First-principles data

Compound, Symmetry, Case, Method, Remark, Highest Γ-point phonon frequency [cm-1]
Ag2 Cu1 N1, C2/m, -, MACE-MPA-0 (machine-learned potential), without LO-TO splitting, 447
Pb4Ga4GeS12, P-421c, "+3.6% biaxial strain in the (001) plane, other dimensions held", HSE, without LO-TO splitting, 388
Cd6 S5 Te1, P31m, -, PET-OMat-S+D3(BJ) (machine-learned potential), without LO-TO splitting, 290
Cr5 Fe3, Cmmm, -, LDA, doubtful; without LO-TO splitting, 347
Mn6NiAs2, P-62m, -, SevenNet-l3i5 (machine-learned potential), without LO-TO splitting, 356
In2 Mn3 Si1, Cmmm, -, GGA-PBEsol, without LO-TO splitting, 389
ordered Sn0.1Ge0.1Si0.8, Imm2, -, GFN1-xTB (tight binding), without LO-TO splitting, 464
Ca4 S5 Zn1, R-3m, -, PET-MAD-S 1.6 (machine-learned potential), without LO-TO splitting, 372